First-principles data

According to DFT (r2SCAN), Ag$_3$CaO$_4$ [#223] has a λ$_{dip}$ (reflectance) of 680 nm and a R$_{min}$ at the reflectivity dip of 2 %.